compound, symmetry, system, functional, remark, result
Si(100)-(2×1)-H phase with all dimers doubly occupied as H–Si–Si–H, -, "band of the symmetric Si-Cl stretch of Cl bonded to Si (mixed with the Si-Si stretch of Si bonded to C, two Cl and Si; one mode per cell) at the reacting site after the step Si-H* + Si(nPr)Cl3 → Si-Si(nPr)Cl2* + HCl, 1.2 nm² per periodic cell", r2SCAN+rVV10, the product may have lower forms, participation of the named motion in the band 55 %
O_i in low-density a-InGaZnO₄ (ρ = 4.75 g/cm³), -, "site that relaxes to a peroxide ion in charge state 0, with one O bonded to Zn at 1.96 Å and Ga at 2.13 Å and the second O to Zn at 2.02 Å and In at 2.16 Å, E_F = E_CBM, μ referenced to ½O₂", HSE06 (relaxed in HSE06), "a learned potential made the glass; not checked against measurements, and a related check on crystals missed; one site in one model; a lower form exists", energy of formation for charge state 0 0.87 eV
Al(acac)(CH₃)₂(ads) → Al(CH₃)₂(ads) + acac(ads) on Cu(111), -, acac: acetylacetonate, rev-vdW-DF2, this method missed its lab check; DFT didn't follow the whole path; the top lies below the separated reactants or products, "forward barrier E_a,fwd, referenced to the adsorbed reactant 1.50 eV; transition-state energy referenced to the vapour-phase reactant 0.78 eV"
HfZrO4, Pc, "Al on Hf's site next to La on Zr's site, polar orthorhombic phase, Hf and Zr in alternate (001) planes, charge -1, spin 1/2, about C1 symmetry, nucleus: Al with 5 O at 1.84 to 1.98 Å, part of the defect, 1.87 Å from the atom with the most spin", r2SCAN on HSE06 geometries, this charge is never the stable one, ²⁷Al quadrupolar coupling constant 3.09 MHz; site spin magnetisation (Voronoi-cell integration) -0.005 electrons
Al(acac)I2 adsorbed on Al/Cu-terminated η2-CuAl(001) (axes b < c < a), -, acac: acetylacetonate, r2SCAN+rVV10//rev-vdW-DF2, "the same calculation in rev-vdW-DF2 missed its lab check; some starts fell apart, so it may be short-lived", "energy of adsorption (negative = exothermic) -2.51 eV; E_form (ref. Al(s), CH₄(g), H₂O(g), HI(g), H₂(g)) -0.65 eV"
"VN/o-ZrO₂/VN stack in short circuit ((001)-oriented Pca2_1 film, V-terminated (111) electrodes)", -, "8-cation-layer film, NaCl-type VN coherently strained to it, single domain, atomically abrupt interfaces, cubic fluorite as the polarization reference", PBEsol with a finer k-mesh on r2SCAN+rVV10 geometries, the same calculation in r2SCAN+rVV10 missed its lab check; the electrode is strained by up to 5.0%; includes any change in the interface's bonding, Φ_n(P away from electrode) − Φ_n(P toward electrode) -0.37 eV
β-Ga₂O₃, #12, "beryllium dopant on a gallium site adjacent to a titanium dopant on a gallium site, global-minimum configuration found for each charge state", DFT-HSE06, its two charges lie on unlike sites or axes; not checked against measurements, ε(−1/0) − E_v 4.05 eV; ∂(ε(0/-1) − E_VBM)/∂P 17 meV/GPa; pressure derivative of the (0/-1) level depth below the conduction-band minimum 29 meV/GPa
solid Fe(C5H4Me)2, -, "molecular crystal, space group P21/c, Z = 4 in the primitive cell", r2SCAN+rVV10//rev-vdW-DF2, the same calculation in rev-vdW-DF2 missed its lab check on differences between like compounds, enthalpy of sublimation at 298 K 91.7 kJ mol⁻¹
gaseous TiCpMe3, -, name: (cyclopentadienyl)trimethyltitanium, binary-encounter-Bethe (BEB) theory on G0W0 levels//ωB97X-D3(BJ), not checked against measurements, total electron-impact ionization cross section Q_ion(10 eV) 0.495 Å²; total electron-impact ionization cross section Q_ion(12 eV) 1.92 Å²; total electron-impact ionization cross section Q_ion(15 eV) 4.92 Å²; total electron-impact ionization cross section Q_ion(20 eV) 10.8 Å²; total electron-impact ionization cross section Q_ion(30 eV) 19.2 Å²; total electron-impact ionization cross section Q_ion(50 eV) 25.5 Å²
α-Al₂O₃, -, "arsenic dopant on an aluminum site, total spin moment of 1 μB in the -3 charge state and 0 μB in the -4 charge state, with a metastable structure in the -3 charge state", DD-r2SCAN + one-dimensional multiphonon theory with HSE06 coupling, "one charge is never the lowest (negative U); an unsure charge correction; the carrier changes its orbital on the way; other routes probably dominate; the repulsion is overstated; such values missed their lab check badly, and real capture can be far faster", "direct multiphonon electron capture cross-section at 300 K, charge state -3 7.1e-24 cm²"
cubic ZnTe, #216, "antimony dopant on a tellurium site, N_defect = 1e20 cm^-3, charge state -1, free-carrier scattering omitted", PBEsol (partly with r2SCAN force constants) + T-matrix and Boltzmann transport, the same calculation in r2SCAN missed its lab check on dopants that give free carriers; the defect's scattering is probably a little low; the change in the bonds probably reaches beyond the atoms calculated, average inverse relaxation time for phonon-defect scattering at 0.5 THz (force-constant change ΔK only) 0.0074 ns⁻¹; average inverse relaxation time for phonon-defect scattering at 1 THz (force-constant change ΔK only) 0.50 ns⁻¹; average inverse relaxation time for phonon-defect scattering at 1.5 THz (force-constant change ΔK only) 15 ns⁻¹; average inverse relaxation time for phonon-defect scattering at 2 THz (force-constant change ΔK only) 7.1 ns⁻¹
amorphous SnO2, -, "reaction Sn-O + NH3 → Sn-NH2 + H-O of one molecule with one Sn-O bond, at one 2.12 Å bond picked as typical, with the attacked Sn bonded to 6 O, and the leaving O to 4 Sn at angles of 95°, 100° and 117° to the bond, at the transition state", r2SCAN+rVV10, a learned potential made the glass; other bonds change too, Bader effective charge of the Sn being attacked 2.54 e; partial charge (Bader) on the leaving O -1.28 e; Bader charge on the N atom of the molecule -1.39 e; Bader effective charge of the H atom that undergoes transfer 0.58 e
cubic C, #227, "substitutional technetium dopant, charge +1, spin 1, about Td symmetry, nucleus: C with 4 C at 1.51 to 1.56 Å, 2.58 Å from the atom with the most spin, mean of 12 alike", r2SCAN on HSE06 geometries, -, site spin magnetisation (Voronoi-cell integration) 0.027 electrons
"hydroxylated monoclinic HfO2(-111), with 2.3 terminal OH and 2.3 bridging OH per nm²", -, "reaction O-Ta(NMe2)4* + H2O → O-Ta(NMe2)3(OH)* + HNMe2 (co-reactant's ligand exchange; following O-H* + Ta(NMe2)5 → O-Ta(NMe2)4* + HNMe2; the grafted Ta is bonded to one O and one OH of the surface), 1.31 nm² cell", RPBE//r2SCAN+rVV10, r2SCAN+rVV10 missed its lab check on barriers; a barrierless path may exist; the barrier may be largely the molecule's release from another site, "activation energy from the adsorbed state 1.67 eV; apparent activation energy (TS relative to the separated reactants) 1.37 eV; E_a,rev (from adsorbed products) 0.68 eV"
Na at the Σ5 (310)[001] symmetric tilt grain boundary in bcc Mo, -, one solute atom per 0.78 nm², DFT-r2SCAN, this method missed its lab check, segregation energy at the preferred site with respect to the substitutional position in bulk Mo (negative = exothermic) -0.68 eV
rutile TiO₂, #136, "magnesium dopant on a titanium site adjacent to an oxygen vacancy, charge -1, spin 1/2, about C1 symmetry, nucleus: Mg with 5 O at 1.95 to 2.04 Å, part of the defect, 3.38 Å from the atom with the most spin", PBEsol on HSE06 geometries, the isotropic part lacks core polarization, isotropic HFCC of magnesium-25 -0.01 MHz; anisotropic ²⁵Mg hyperfine coupling constant b (A∥ = a + 2b) -0.05 MHz
"rearranged form of bare β-Si3N4(0001), after replacing 2 N by 3 O at 1.3 places per nm²", -, "reaction 2 N(surface) + 3 H2O(g) → 3 O(surface) + 2 NH3(g), 1.50 nm² cell", r2SCAN+rVV10, "not checked against measurements; a rebuilt layer, which a real surface needn't reach; its edge-sharing tetrahedra may be unusually reactive", mean energy change of the reaction on going from zero to this coverage -6.10 eV; mean ΔE_rxn from 0.7 nm⁻² up to this coverage -7.02 eV
a-SiO₂ (4.1 OH/nm²), -, "N atom (bonded to O and Si of the surface; accepting an H bond from O) of adsorbed atomic N, areal coverage of 0.69 per square nanometer", r2SCAN ΔSCF on r2SCAN+rVV10 geometries, "not checked against measurements; one small patch, and a learned potential made the glass; the surface is metastable, as it has a lower form; a bond of the surface opens; less sure, as electrons probably drifted into a level that the hole pulls down; about the mean of a spin-split line", XPS chemical shift of N 1s vs. N bonded to 3 H in NH₃(g) 0.15 eV; core-hole screening part of the N 1s CLS relative to N coordinated to 3 H in an isolated NH₃ molecule -2.63 eV
monoclinic Al₇BN₈, #8, "potassium dopant on a boron site, ordered alloy", DFT-HSE06, a charge may not be stable; a further charge may be stable, highest stable defect charge state 4 e
zinc blende GaP, #216, "iridium dopant on a gallium site, global-minimum configuration found for each charge state", DFT-r2SCAN, not checked against measurements, "relaxation volume at charge +1, Fermi level at the top of the valence band -2.5 Å³; defect relaxation volume in charge state +1 at E_F = E_CBM -5.6 Å³; minimum dE_f/dε over defect orientations for biaxial tensile strain in the (001) plane, q = +1, E_F at the VBM -20 meV/%; (dE_f/dε_∥)_max over orientations, (001) biaxial strain, tension positive, q = +1, E_F = E_VBM 34 meV/%; strain sensitivity of the defect formation energy under [110] uniaxial tensile stress, signed minimum over orientations (q = +1, Fermi level at VBM) -42 meV/%; maximum strain derivative of the defect formation energy over orientations, uniaxial tension along [110], charge state +1, Fermi level at the VBM 22 meV/%"
"indium gallium oxide (amorphous, 1 In per 2 Ga)", -, "O atom (of a hydroxyl; neighbours Ga at 2.08 Å (which has 5 O), Ga at 2.13 Å (5 O), In at 2.20 Å (6 O); H at 1.000 Å; 1.0 Å from the defect) at interstitial H (charge +1; as a hydroxyl; nearest metals In at 2.5 Å, In at 2.5 Å, In at 2.7 Å, Ga at 2.7 Å and Ga at 2.7 Å), spectrum broadened by 1 eV, photon energies calibrated using the experimental ZnO peak", r2SCAN with half a core hole, such values missed their lab check; a learned potential made the glass, "O K-edge absorption threshold (taken at a cross-section of 0.25 Mb) 533.58 eV; O K-edge XAS intensity-weighted average energy (IWAE, 528–548 eV) 540.55 eV; photon energy of the 1st of 2 absorption maxima at the oxygen K edge 535.3 eV; photon energy of O K-edge absorption peak 2 of 2 541.6 eV"
zinc-blende InP, F-43m, "Ag on In's site, net spin 2 μB at charge 0 and 1 μB at charge -1", DD-r2SCAN, such values missed their lab check, "vertical PL energy, conduction band electron captured by the defect at q = 0 0.97 eV; vertical electron photoionization energy of the defect in charge state -1 1.18 eV; vertical photoluminescence energy for hole capture at charge -1 0.30 eV; vertical absorption energy for exciting a valence band electron to the defect at charge 0 0.51 eV"
CH3 adsorbed on Al/Ni-terminated NiAl(110) precovered with 2.4 acac per nm², -, "1.64 nm² cell, acac: acetylacetonate", rev-vdW-DF2, -, q_Bader(ads) -0.49 e; work function shift upon adsorption -0.05 eV; largest harmonic frequency of the adsorbed species 3001 cm^-1
the first transition state in the aqueous cleavage of the Ga-O bond of Ga(OH)2(H2O)-OSi(OH)3 (a cluster model of a silicate of Ga) by H3PO4, -, "3 further explicit waters, etchant at 1 mol/L, a path on which the metal first binds the new group; at this point: Ga-O forms and H transfer", ωB97M-V/SMD//B3LYP-D4, -, Wiberg bond index of the Ga–O bond to the leaving group 0.63; IAO partial charge of the central Ga 1.40 e; partial charge on the leaving oxygen from intrinsic atomic orbital analysis -1.01 e; forming-bond Ga–O Wiberg index 0.05